Relaxed structures from a DFT study of an O vacancy near the interface of GeO2 on Ge(110)

They can include metastable forms and reference structures, such as a clean host or a free molecule. Learned potentials proposed many of the starting structures, and made any amorphous part.

A periodic cell (Ge127H4O70, charge -1, net moment 1 μB), relaxed in r2SCAN:
201
Lattice="11.3532 0 0 0 12.0419 0 -0.2367 0.3268 27.2834" pbc="T T T"
Ge 2.785 2.102 0.672
Ge 8.477 6.132 0.743
Ge 1.332 0.131 0.82
Ge 2.635 6.164 0.773
Ge 2.671 10.077 0.781
Ge 8.407 10.127 0.793
Ge 7.085 0.13 0.903
Ge 8.655 1.96 0.94
Ge 7.253 3.994 0.894
Ge 1.335 4.07 0.889
Ge 1.203 8.136 1.034
Ge 7.063 8.118 1.03
Ge 4.25 2.119 2.706
Ge 4.243 6.105 2.73
Ge 5.592 0.073 2.826
Ge 5.719 4.098 2.842
Ge 9.881 6.109 2.821
Ge 4.167 10.106 2.803
Ge 9.823 10.146 2.835
Ge 0 0.052 2.902
Ge 9.996 2.091 2.948
Ge -0.005 4.126 2.939
Ge 5.636 8.122 2.987
Ge 11.237 8.144 3.04
Ge 7.02 0.092 4.841
Ge 2.824 2.105 4.768
Ge 2.846 6.108 4.808
Ge 1.417 0.075 4.892
Ge 8.468 2.092 4.874
Ge 1.419 4.117 4.907
Ge 7.045 4.102 4.909
Ge 8.466 6.106 4.857
Ge 1.396 8.104 4.945
Ge 2.814 10.108 4.861
Ge 8.455 10.145 4.872
Ge 7.053 8.12 4.975
Ge 4.204 2.1 6.829
Ge -0.032 0.099 6.891
Ge 5.63 0.099 6.855
Ge 9.894 2.102 6.88
Ge -0.032 4.11 6.893
Ge 5.637 4.102 6.924
Ge 4.23 6.117 6.863
Ge 9.887 6.107 6.878
Ge -0.039 8.11 6.926
Ge 4.225 10.118 6.871
Ge 9.899 10.127 6.868
Ge 5.65 8.118 6.98
Ge 7.074 12.139 8.835
Ge 2.78 2.104 8.85
Ge 8.49 2.105 8.894
Ge 1.369 4.119 8.906
Ge 7.057 4.1 8.948
Ge 2.805 6.115 8.877
Ge 8.484 6.107 8.915
Ge 1.369 8.107 8.928
Ge 2.783 10.126 8.863
Ge 8.49 10.127 8.889
Ge 1.36 12.136 8.918
Ge 7.071 8.115 8.988
Ge 4.215 2.09 10.847
Ge 4.231 10.129 10.834
Ge 5.643 12.136 10.808
Ge 9.891 2.127 10.917
Ge -0.039 4.119 10.925
Ge 4.223 6.104 10.898
Ge -0.039 8.117 10.943
Ge 9.894 10.116 10.906
Ge -0.053 12.145 10.949
Ge 5.63 4.097 10.971
Ge 9.86 6.112 10.96
Ge 5.633 8.12 11.003
Ge 7.139 12.164 12.729
Ge 2.811 2.063 12.861
Ge 8.493 2.136 12.941
Ge 1.391 4.07 12.917
Ge 2.784 6.099 12.886
Ge 1.46 8.157 12.898
Ge 8.464 10.104 12.897
Ge 2.877 10.164 12.851
Ge 8.375 6.122 12.966
Ge 1.363 12.112 12.961
Ge 6.964 4.09 13.065
Ge 6.981 8.15 13.098
Ge 5.867 0.205 14.754
Ge 11.195 3.995 14.837
Ge 9.972 6.103 14.817
Ge -0.041 8.131 14.823
Ge 4.339 10.338 14.838
Ge 4.234 2.03 14.875
Ge 4.115 6.176 14.949
Ge 9.842 10.069 14.903
Ge 11.169 12.091 14.934
Ge 9.727 2.036 15.068
Ge 5.499 4.15 15.149
Ge 5.462 8.183 15.166
O 3.015 10.664 15.975
O 7.109 12.116 16.021
O 3.024 1.597 16.132
H 8.949 9.935 16.132
O 0.832 4.189 16.328
O 2.987 6.225 16.332
O 9.073 6.32 16.358
O 0.754 8.118 16.426
O 0.711 11.886 16.464
Ge 2.42 12.109 16.744
O 6.028 7.933 16.867
H 6.26 11.067 16.858
O 7.902 2.555 17.049
Ge 6.718 3.829 17.295
Ge 2.016 7.309 17.287
O 5.509 10.632 17.346
O -0.108 1.959 17.725
Ge 7.443 0.853 17.783
O 9.164 12.177 17.773
Ge 0.252 3.64 17.88
Ge 9.08 5.772 18.013
O 2.93 8.575 18.066
Ge 6 9.17 18.136
O 7.453 5.146 18.226
O 5.5 3.17 18.438
O 10.217 4.532 18.432
O 2.767 12.162 18.449
O 1.34 6.364 18.594
Ge 10.403 0.816 18.749
O 7.636 9.229 18.768
O 1.56 3.635 19.029
O 9.419 7.07 19.155
O 3.908 5.29 19.383
O 0.1 11.636 19.454
Ge 2.168 5.163 19.573
O 5.048 9.098 19.603
Ge 3.329 8.899 19.739
Ge 1.8 11.727 19.834
Ge 4.893 3.921 19.879
Ge 8.223 8.075 19.933
O 9.8 1.827 20.061
O 6.898 7.036 20.392
O 2.368 10.181 20.42
O 3.749 3.037 20.856
O 3.159 7.623 20.912
O 6.215 4.312 20.953
O 1.992 0.844 21.121
O 1.622 5.355 21.22
O 7.591 0.667 21.304
O 8.762 8.918 21.38
O 4.727 0.497 21.647
Ge 9.051 1.583 21.595
Ge 6.683 5.84 21.618
Ge 3.399 1.616 21.787
Ge 2.017 6.867 21.976
O 8.648 3.148 22.189
O 0.558 7.801 22.201
O 6.295 10.377 22.181
Ge 6.285 12.13 22.3
O 5.349 6.454 22.584
O 8.076 5.7 22.682
Ge 7.737 9.513 22.684
O 10.166 0.902 22.75
O 0.074 10.469 22.982
O 2.925 1.953 23.442
Ge 8.628 4.252 23.509
O 2.72 6.451 23.525
Ge 0.266 8.852 23.557
O 8.599 10.726 23.573
Ge 10.161 11.474 23.655
O 7.243 8.259 23.776
O 6.46 0.744 23.92
Ge 5.766 7.36 24.007
O 10.21 4.549 24.19
O 4.592 3.93 24.367
O 10.155 8.349 24.415
O 4.47 8.422 24.548
Ge 3.091 3.103 24.743
O 7.469 3.778 24.739
O 1.589 8.706 24.723
O 1.776 4.269 24.833
H 4.032 12.285 24.937
Ge 2.062 7.019 25.026
O 0.18 2.159 25.129
Ge 0.086 3.915 25.261
Ge 5.96 4.496 25.283
O 6.138 6.229 25.278
Ge 5.496 12.194 25.276
O 10.482 11.657 25.355
O 0.46 6.357 25.494
O 6.017 10.528 25.587
Ge 10.455 7.438 25.884
Ge 4.779 9.362 26.004
Ge 10.855 1.044 26.314
O 3.241 2.286 26.294
O 9.081 6.53 26.428
O 3.109 6.732 26.391
O 3.393 10.276 26.55
O 5.943 1 26.734
O 9.331 1.827 26.752
H 9.05 10.417 26.833
O 5.718 4.104 26.959
O -0.235 4.221 26.97
O 5.407 8.306 27.221
O 10.943 8.534 27.156

A periodic cell (Ge127H4O70, charge -1, net moment 1 μB), relaxed in r2SCAN:
201
Lattice="11.3532 0 0 0 12.0419 0 -0.2367 0.3268 27.2834" pbc="T T T"
Ge 2.797 2.103 0.677
Ge 8.482 6.119 0.722
Ge 1.348 0.139 0.84
Ge 2.639 6.159 0.766
Ge 2.667 10.077 0.794
Ge 8.415 10.116 0.784
Ge 7.097 0.123 0.898
Ge 8.667 1.951 0.934
Ge 7.256 3.982 0.889
Ge 1.338 4.069 0.872
Ge 1.203 8.131 1.03
Ge 7.071 8.109 1.024
Ge 4.265 2.121 2.7
Ge 4.255 6.099 2.721
Ge 5.601 0.068 2.817
Ge 5.737 4.093 2.842
Ge 9.889 6.102 2.801
Ge 4.181 10.099 2.802
Ge 9.831 10.141 2.825
Ge 0.011 0.043 2.905
Ge 10.012 2.086 2.938
Ge 0.009 4.123 2.926
Ge 5.648 8.112 2.98
Ge 11.243 8.137 3.035
Ge 7.034 0.09 4.829
Ge 2.846 2.095 4.76
Ge 2.866 6.096 4.801
Ge 8.487 6.1 4.845
Ge 1.439 0.069 4.882
Ge 8.485 2.087 4.859
Ge 1.44 4.109 4.894
Ge 7.067 4.101 4.905
Ge 1.416 8.095 4.934
Ge 2.834 10.098 4.86
Ge 8.467 10.138 4.861
Ge 7.069 8.113 4.963
Ge 5.652 0.092 6.846
Ge 4.226 2.1 6.824
Ge -0.006 0.086 6.876
Ge 9.922 2.095 6.854
Ge -0.004 4.103 6.884
Ge 5.664 4.093 6.921
Ge 4.254 6.108 6.859
Ge 9.917 6.101 6.865
Ge -0.011 8.101 6.92
Ge 4.254 10.108 6.866
Ge 9.922 10.119 6.854
Ge 5.676 8.103 6.971
Ge 2.811 2.097 8.848
Ge 7.104 12.131 8.82
Ge 8.52 2.099 8.859
Ge 1.397 4.116 8.904
Ge 7.092 4.101 8.942
Ge 2.839 6.101 8.877
Ge 8.524 6.1 8.903
Ge 1.403 8.096 8.92
Ge 2.816 10.11 8.859
Ge 8.521 10.111 8.877
Ge 1.397 12.126 8.892
Ge 7.104 8.101 8.973
Ge 4.25 2.094 10.846
Ge 4.283 10.091 10.819
Ge 5.662 12.119 10.788
Ge 9.947 2.129 10.852
Ge -0.005 4.136 10.927
Ge 4.255 6.092 10.909
Ge 0.018 8.102 10.948
Ge 9.936 10.096 10.887
Ge -0.015 12.125 10.911
Ge 5.673 4.088 10.973
Ge 9.885 6.124 10.959
Ge 5.686 8.092 11.004
Ge 7.177 12.124 12.691
Ge 2.836 2.087 12.849
Ge 8.503 2.116 12.812
Ge 2.96 10.127 12.848
Ge 1.406 4.088 12.946
Ge 2.864 6.092 12.934
Ge 1.502 8.132 12.924
Ge 8.514 10.073 12.882
Ge 1.489 12.079 12.857
Ge 8.401 6.128 12.968
Ge 7.005 4.093 13.077
Ge 6.993 8.154 13.134
Ge 5.851 0.259 14.672
Ge 9.952 1.893 14.747
Ge 0.019 11.971 14.793
Ge 4.237 2.077 14.857
Ge 11.207 4.003 14.871
Ge 9.926 6.08 14.866
Ge 0.001 8.057 14.858
Ge 9.929 10.03 14.865
Ge 4.371 10.362 14.86
Ge 4.189 6.213 15.026
Ge 5.548 4.143 15.184
Ge 5.539 8.255 15.278
O 7.038 0.357 16.038
H 9.063 10.055 16.129
O 3.124 10.683 16.086
O 3.135 1.625 16.197
O 2.985 6.154 16.346
O 0.767 4.157 16.404
O 8.974 6.273 16.374
O 0.783 11.991 16.406
O 0.8 8.102 16.456
Ge 8.469 1.279 16.551
Ge 2.484 12.149 16.777
O 6.114 8.239 16.984
H 6.334 11.512 17.216
Ge 2.039 7.248 17.316
O 7.994 2.744 17.389
Ge 6.635 3.848 17.417
O 11.035 1.991 17.737
O 5.607 11.019 17.657
O 9.051 12.22 17.829
Ge 0.127 3.654 17.949
Ge 8.972 5.812 18.061
O 3.005 8.484 18.072
O 7.33 5.226 18.294
Ge 6.048 9.461 18.269
O 5.479 3.09 18.539
O 10.142 4.607 18.51
O 2.705 12.218 18.499
O 1.314 6.315 18.604
Ge 10.324 0.828 18.836
O 7.651 9.408 18.976
O 1.421 3.589 19.109
O 9.337 7.146 19.145
O 3.838 5.199 19.385
O 0.03 11.614 19.425
Ge 2.103 5.108 19.608
Ge 3.322 8.89 19.743
O 5.01 9.255 19.664
Ge 1.73 11.695 19.845
Ge 4.835 3.869 19.951
Ge 8.186 8.125 20.022
O 9.778 1.806 20.165
O 6.853 7.076 20.437
O 2.24 10.111 20.36
O 3.692 2.971 20.907
O 3.177 7.604 20.905
O 6.148 4.329 21.001
O 1.925 0.772 21.165
O 7.529 0.624 21.305
O 1.597 5.354 21.255
O 8.769 8.864 21.508
Ge 6.644 5.857 21.647
O 4.664 0.4 21.652
Ge 8.958 1.56 21.667
Ge 3.348 1.534 21.819
Ge 2.021 6.877 21.98
O 8.528 3.13 22.217
O 0.569 7.83 22.173
O 6.287 10.319 22.238
Ge 6.234 12.071 22.312
O 5.323 6.473 22.621
O 8.051 5.698 22.692
O 10.072 0.916 22.84
Ge 7.731 9.482 22.793
O 0.017 10.48 22.96
O 2.9 1.886 23.471
Ge 8.592 4.248 23.529
O 2.717 6.468 23.528
Ge 0.248 8.866 23.535
O 8.562 10.728 23.664
Ge 10.132 11.467 23.71
O 6.408 0.743 23.905
O 7.228 8.235 23.887
Ge 5.734 7.349 24.062
O 10.2 4.508 24.162
O 4.581 3.889 24.357
O 10.145 8.352 24.398
O 4.443 8.433 24.565
Ge 3.071 3.077 24.739
O 1.574 8.734 24.7
O 7.459 3.789 24.783
O 1.762 4.249 24.791
Ge 2.054 7.052 25.021
H 4.008 12.28 24.974
O 0.192 2.134 25.131
Ge 0.081 3.89 25.242
Ge 5.923 4.466 25.305
O 6.073 6.201 25.32
Ge 5.477 12.199 25.29
O 10.525 11.627 25.392
O 0.455 6.367 25.46
O 6.007 10.534 25.59
Ge 10.45 7.439 25.868
Ge 4.771 9.372 26.019
Ge 10.875 1.034 26.336
O 3.235 2.277 26.291
O 9.073 6.529 26.396
O 3.099 6.751 26.379
O 3.386 10.287 26.56
O 5.964 1.011 26.727
O 9.341 1.817 26.743
H 9.049 10.409 26.819
O -0.23 4.221 26.945
O 5.694 4.069 26.98
O 10.945 8.525 27.144
O 5.411 8.303 27.216

A periodic cell (Ge127H4O70), relaxed in r2SCAN:
201
Lattice="11.3532 0 0 0 12.0419 0 -0.2367 0.3268 27.2834" pbc="T T T"
Ge 2.782 2.121 0.695
Ge 8.471 6.141 0.74
Ge 1.337 0.151 0.844
Ge 2.632 6.181 0.781
Ge 2.662 10.095 0.802
Ge 8.411 10.14 0.797
Ge 7.094 0.144 0.911
Ge 8.659 1.976 0.948
Ge 7.249 4.003 0.903
Ge 1.333 4.089 0.891
Ge 7.066 8.132 1.036
Ge 1.199 8.15 1.042
Ge 4.261 2.134 2.716
Ge 4.251 6.118 2.734
Ge 5.598 0.085 2.83
Ge 9.883 6.12 2.82
Ge 4.177 10.116 2.811
Ge 9.83 10.157 2.838
Ge 0.003 0.064 2.913
Ge 0.001 4.142 2.944
Ge 5.726 4.112 2.855
Ge 10.006 2.106 2.951
Ge 5.645 8.132 2.996
Ge 11.239 8.154 3.049
Ge 7.034 0.103 4.84
Ge 2.837 2.117 4.771
Ge 2.859 6.119 4.812
Ge 1.434 0.084 4.891
Ge 8.479 2.105 4.87
Ge 1.434 4.129 4.908
Ge 7.061 4.115 4.917
Ge 8.479 6.116 4.86
Ge 1.409 8.114 4.946
Ge 2.828 10.117 4.866
Ge 8.466 10.155 4.873
Ge 7.068 8.129 4.979
Ge 4.224 2.112 6.828
Ge -0.013 0.105 6.881
Ge 5.646 0.109 6.852
Ge 9.918 2.111 6.861
Ge -0.011 4.12 6.894
Ge 5.656 4.113 6.93
Ge 4.251 6.126 6.865
Ge 9.911 6.115 6.874
Ge -0.02 8.118 6.928
Ge 4.247 10.125 6.871
Ge 9.918 10.134 6.864
Ge 5.669 8.127 6.984
Ge 2.804 2.116 8.848
Ge 7.099 12.146 8.825
Ge 8.515 2.115 8.865
Ge 1.397 4.133 8.908
Ge 7.088 4.113 8.949
Ge 2.834 6.123 8.88
Ge 8.514 6.117 8.909
Ge 1.395 8.111 8.925
Ge 2.806 10.127 8.861
Ge 8.512 10.13 8.884
Ge 1.391 12.141 8.894
Ge 7.098 8.116 8.986
Ge 4.246 2.108 10.841
Ge 4.274 10.11 10.819
Ge 5.656 12.135 10.789
Ge 9.943 2.145 10.854
Ge -0.007 4.151 10.928
Ge 4.25 6.107 10.907
Ge 0.003 8.123 10.948
Ge 9.929 10.114 10.891
Ge -0.021 12.143 10.911
Ge 5.665 4.106 10.974
Ge 9.883 6.132 10.958
Ge 5.674 8.114 11.008
Ge 7.174 12.142 12.688
Ge 2.831 2.103 12.841
Ge 8.5 2.133 12.814
Ge 2.947 10.145 12.846
Ge 1.402 4.1 12.945
Ge 2.847 6.11 12.923
Ge 1.491 8.148 12.921
Ge 8.509 10.093 12.886
Ge 1.482 12.096 12.854
Ge 8.397 6.141 12.964
Ge 7.001 4.106 13.075
Ge 6.993 8.166 13.128
Ge 5.853 0.274 14.671
Ge 9.944 1.915 14.752
Ge 4.238 2.089 14.847
Ge 0.011 11.998 14.789
Ge 11.205 4.022 14.875
Ge 9.927 6.098 14.862
Ge -0.007 8.081 14.856
Ge 9.926 10.054 14.868
Ge 4.363 10.384 14.862
Ge 4.173 6.217 15.011
Ge 5.539 4.16 15.178
Ge 5.511 8.268 15.252
O 7.045 0.363 16.029
H 9.061 10.087 16.13
O 3.098 10.715 16.061
O 3.128 1.653 16.181
O 2.968 6.179 16.324
O 0.774 4.165 16.398
O 8.964 6.305 16.356
O 0.795 8.123 16.448
O 0.774 12.025 16.399
Ge 8.465 1.296 16.558
Ge 2.475 12.181 16.773
O 6.109 8.219 16.943
H 6.332 11.492 17.196
Ge 2.029 7.266 17.313
O 7.973 2.754 17.393
Ge 6.621 3.864 17.414
O 5.589 10.98 17.583
O 11.024 2.013 17.733
O 9.053 12.238 17.829
Ge 0.123 3.674 17.946
Ge 8.96 5.836 18.044
O 2.997 8.5 18.067
Ge 6.04 9.439 18.236
O 7.315 5.253 18.265
O 5.454 3.124 18.529
O 10.123 4.622 18.475
O 2.707 12.251 18.491
O 1.302 6.328 18.592
Ge 10.325 0.85 18.841
O 7.644 9.399 18.935
O 1.407 3.613 19.116
O 9.331 7.159 19.136
O 3.825 5.227 19.387
O 0.04 11.64 19.42
Ge 2.091 5.133 19.614
O 5.014 9.247 19.64
Ge 3.32 8.906 19.739
Ge 1.739 11.726 19.844
Ge 4.824 3.899 19.954
Ge 8.18 8.14 20.012
O 9.774 1.827 20.167
O 6.853 7.088 20.437
O 2.256 10.142 20.352
O 3.684 3.004 20.916
O 3.17 7.628 20.909
O 6.15 4.349 20.99
O 1.929 0.8 21.167
O 7.529 0.651 21.317
O 1.583 5.385 21.258
O 8.757 8.898 21.489
O 4.665 0.441 21.669
Ge 8.962 1.583 21.675
Ge 6.643 5.874 21.651
Ge 3.344 1.567 21.833
Ge 2.017 6.902 21.989
O 8.538 3.152 22.231
O 0.57 7.857 22.192
O 6.278 10.349 22.241
Ge 6.234 12.102 22.325
O 5.318 6.487 22.625
O 8.044 5.716 22.702
O 10.08 0.932 22.841
Ge 7.723 9.507 22.783
O 0.028 10.5 22.991
O 2.888 1.916 23.485
Ge 8.591 4.271 23.542
O 2.712 6.482 23.538
Ge 0.251 8.884 23.561
O 8.563 10.741 23.663
Ge 10.129 11.486 23.717
O 6.415 0.759 23.925
O 7.224 8.258 23.876
Ge 5.733 7.369 24.062
O 10.194 4.541 24.186
O 4.578 3.904 24.379
O 10.144 8.364 24.418
O 4.442 8.447 24.58
O 1.57 8.739 24.732
Ge 3.067 3.097 24.761
O 7.457 3.811 24.797
O 1.764 4.275 24.829
Ge 2.052 7.055 25.037
H 4.009 12.302 24.987
O 0.185 2.167 25.148
Ge 0.075 3.924 25.264
Ge 5.923 4.492 25.317
O 6.074 6.227 25.328
Ge 5.478 12.217 25.303
O 10.504 11.656 25.404
O 0.452 6.376 25.49
O 6.004 10.552 25.613
Ge 10.448 7.453 25.887
Ge 4.766 9.389 26.03
Ge 10.863 1.061 26.342
O 3.231 2.296 26.318
O 9.075 6.541 26.427
O 3.097 6.756 26.4
O 3.379 10.303 26.572
O 5.954 1.029 26.747
O 9.334 1.843 26.763
H 9.057 10.427 26.841
O 5.69 4.099 26.995
O 11.116 4.24 26.974
O 5.394 8.332 27.247
O 10.935 8.54 27.167

A periodic cell (Ge127H4O70, charge +1, net moment 1 μB), relaxed in r2SCAN:
201
Lattice="11.3532 0 0 0 12.0419 0 -0.2367 0.3268 27.2834" pbc="T T T"
Ge 2.79 2.102 0.679
Ge 8.475 6.124 0.722
Ge 1.34 0.137 0.827
Ge 2.636 6.165 0.767
Ge 2.663 10.078 0.785
Ge 8.414 10.124 0.78
Ge 7.095 0.131 0.897
Ge 8.666 1.958 0.934
Ge 7.252 3.987 0.888
Ge 1.337 4.073 0.878
Ge 1.197 8.135 1.029
Ge 7.067 8.119 1.023
Ge 4.266 2.119 2.701
Ge 4.252 6.105 2.724
Ge 5.602 0.062 2.818
Ge 5.734 4.093 2.845
Ge 9.883 6.107 2.809
Ge 4.176 10.098 2.797
Ge 9.83 10.143 2.823
Ge 0.009 0.044 2.896
Ge 10.011 2.091 2.94
Ge 0.008 4.123 2.934
Ge 5.652 8.112 2.989
Ge 11.243 8.134 3.041
Ge 7.035 0.087 4.825
Ge 2.844 2.094 4.756
Ge 2.866 6.098 4.803
Ge 1.434 0.071 4.877
Ge 8.487 2.081 4.857
Ge 1.436 4.115 4.9
Ge 7.061 4.1 4.909
Ge 8.487 6.093 4.852
Ge 1.408 8.099 4.941
Ge 2.832 10.093 4.853
Ge 8.473 10.132 4.864
Ge 7.068 8.114 4.973
Ge 5.653 0.083 6.842
Ge 4.225 2.096 6.818
Ge 9.92 2.095 6.854
Ge -0.003 4.095 6.889
Ge 5.661 4.088 6.924
Ge 4.25 6.111 6.859
Ge 9.91 6.1 6.871
Ge -0.015 8.093 6.928
Ge 4.245 10.111 6.861
Ge 9.918 10.119 6.857
Ge -0.004 12.121 6.873
Ge 5.674 8.101 6.98
Ge 2.813 2.088 8.841
Ge 7.098 12.131 8.819
Ge 8.522 2.089 8.859
Ge 1.4 4.115 8.904
Ge 7.085 4.095 8.948
Ge 2.841 6.097 8.878
Ge 8.518 6.091 8.907
Ge 1.395 8.096 8.927
Ge 2.814 10.1 8.858
Ge 8.517 10.106 8.882
Ge 1.394 12.124 8.89
Ge 7.095 8.103 8.986
Ge 4.247 2.09 10.841
Ge 9.947 2.125 10.849
Ge 4.274 10.094 10.821
Ge 5.664 12.109 10.789
Ge 0.002 4.124 10.925
Ge 4.251 6.09 10.908
Ge 9.928 10.098 10.891
Ge -0.012 12.115 10.911
Ge 5.671 4.08 10.977
Ge 9.882 6.115 10.959
Ge 0.01 8.098 10.956
Ge 5.681 8.089 11.015
Ge 7.178 12.124 12.689
Ge 2.835 2.077 12.841
Ge 8.51 2.108 12.813
Ge 1.404 4.081 12.946
Ge 2.851 6.085 12.922
Ge 1.498 8.133 12.925
Ge 2.965 10.119 12.858
Ge 8.516 10.068 12.893
Ge 1.489 12.073 12.856
Ge 8.402 6.115 12.965
Ge 7.003 4.085 13.081
Ge 6.996 8.146 13.135
Ge 5.862 0.262 14.677
Ge 9.95 1.891 14.752
Ge 0.021 11.973 14.794
Ge 4.239 2.074 14.851
Ge 11.209 3.996 14.877
Ge 9.932 6.077 14.864
Ge 0.004 8.056 14.865
Ge 9.934 10.032 14.874
Ge 4.38 10.367 14.882
Ge 4.174 6.194 15.01
Ge 5.545 4.139 15.186
Ge 5.516 8.238 15.266
O 7.04 0.374 16.038
O 3.086 10.698 16.045
H 9.067 10.06 16.135
O 3.136 1.631 16.183
O 2.959 6.157 16.31
O 0.769 4.152 16.399
O 8.969 6.28 16.354
O 0.778 12.014 16.402
O 0.804 8.106 16.452
Ge 8.475 1.285 16.563
Ge 2.479 12.161 16.779
O 6.105 8.168 16.954
H 6.335 11.46 17.197
Ge 2.037 7.243 17.318
O 8.002 2.767 17.367
Ge 6.634 3.853 17.419
O 5.584 10.918 17.521
O 11.014 2 17.726
O 9.051 12.226 17.833
Ge 0.121 3.658 17.95
Ge 8.967 5.824 18.048
O 3.016 8.473 18.062
Ge 6.041 9.403 18.236
O 7.319 5.247 18.263
O 5.478 3.096 18.529
O 10.13 4.613 18.485
O 2.719 12.222 18.494
O 1.31 6.301 18.592
Ge 10.329 0.835 18.843
O 7.645 9.386 18.928
O 1.413 3.586 19.11
O 9.339 7.154 19.127
O 3.834 5.197 19.368
O 0.046 11.623 19.41
Ge 2.103 5.103 19.61
O 5.016 9.242 19.642
Ge 3.324 8.884 19.738
Ge 1.743 11.702 19.846
Ge 4.836 3.876 19.95
Ge 8.188 8.13 20.011
O 9.782 1.814 20.167
O 2.251 10.113 20.348
O 6.861 7.077 20.432
O 3.692 2.982 20.906
O 3.181 7.6 20.901
O 6.159 4.335 20.985
O 1.935 0.778 21.165
O 7.538 0.637 21.314
O 1.601 5.355 21.256
O 8.766 8.888 21.486
Ge 6.65 5.861 21.645
O 4.672 0.422 21.668
Ge 8.969 1.569 21.675
Ge 3.351 1.547 21.827
Ge 2.028 6.876 21.982
O 8.547 3.139 22.229
O 0.58 7.83 22.183
O 6.287 10.333 22.24
Ge 6.242 12.085 22.32
O 5.327 6.471 22.622
O 8.05 5.705 22.698
O 10.088 0.916 22.839
Ge 7.732 9.492 22.781
O 0.035 10.48 22.976
O 2.892 1.902 23.478
Ge 8.6 4.261 23.536
O 2.722 6.462 23.534
Ge 0.259 8.864 23.545
O 8.573 10.722 23.666
Ge 10.138 11.466 23.706
O 6.425 0.742 23.922
O 7.232 8.245 23.878
Ge 5.743 7.355 24.056
O 10.202 4.538 24.183
O 4.588 3.888 24.369
O 10.152 8.344 24.405
O 4.449 8.433 24.574
Ge 3.076 3.084 24.749
O 1.572 8.721 24.726
O 7.47 3.804 24.798
O 1.775 4.264 24.833
Ge 2.059 7.04 25.028
H 4.014 12.282 24.977
O 0.192 2.155 25.135
Ge 0.083 3.913 25.253
Ge 5.931 4.479 25.306
O 6.074 6.215 25.329
Ge 5.483 12.201 25.294
O 10.52 11.636 25.395
O 0.463 6.359 25.498
O 6.011 10.539 25.624
Ge 10.454 7.436 25.873
Ge 4.769 9.374 26.021
Ge 10.871 1.046 26.321
O 3.239 2.283 26.309
O 9.08 6.524 26.416
O 3.104 6.75 26.395
O 3.379 10.288 26.56
O 5.954 1.016 26.741
O 9.34 1.821 26.753
H 9.066 10.423 26.828
O 5.696 4.081 26.985
O -0.233 4.215 26.968
O 10.929 8.52 27.165
O 5.385 8.323 27.253
